DFT results

We ran LDA on a neutral v_Ga center (site 2 of 3) in rhombohedral Ga3Al4P7 (space group R3m) (relative to the pure elements, supercell of 42 atoms) (remark: doubtful: it includes the strain energy of another functional's geometry) and found that its E_form is 4.71 eV.